First-principles data

Cl6PuTl2 (P-3m1) | HISS | hole conductivity effective mass (directional harmonic mean) 1.239 m_e | highest spin magnetic moment among all atomic sites 3.933 μ_B
WCu2Co (R-3m) | r2SCAN meta-GGA | volume per atom 12.9 Å3/atom
Y2S3 (P21/m), on the lattice of Bi2S3 | DFT (PBEsol) | mean nearest-neighbor separation 2.688 Å | average Y-site bond length (6 nearest neighbors) 2.785 Å
CuIn2LiS2Se2 (C2) | r2SCAN meta-GGA | formation energy -0.85 eV per atom
O8Si2SnZr (I-4), (001)-plane biaxial strain: +3% | HSE06+BSE | ground-state direct-exciton binding energy 0.632 eV | energy of the first bright exciton 3.786 eV | threshold energy for strong absorption (10 per micrometer) 3.716 eV | optical reflectivity at a wavelength of 589 nm 12.69 % | n(589 nm) 2.107
CaSb2Sc (I4/mmm) | optB88-vdW (remark: doubtful: it includes the strain energy of another functional's geometry) | formation energy -0.76 eV per atom
BaMo2O8Pb (I-4) | DD-RSH-CAM | calculated smallest direct gap 6.002 eV
Ba2CuCl6 (I4/mmm) | DFT-LDA | average DOS within approximately ±0.2 eV of the Fermi level 0.313 states/eV per atom
Cd5Hg2Se7 (R3m) | SevenNet-l3i5 (machine-learned potential) | min. optical phonon freq. at Γ (imag. as negative) 16.11 cm^-1
Cu2Sb2SnSr (P-3m1) | r2SCAN+SOC | volume per atom 24.8 Å3/atom
zinc-blende ZnS (F-43m) | DFT-LDA (remark: doubtful: it includes the strain energy of another functional's geometry) | relative energy E_rel (reference: P63mc structure) -3.67 meV/atom
CoSiV (P-62m), lattice parameters set to MnCoSi values | OFR2 | average DOS within approximately ±0.2 eV of the Fermi level 0.821 states/eV per atom | spin polarization around the Fermi energy 21.81 % | highest spin magnetic moment among all atomic sites 0.551 μ_B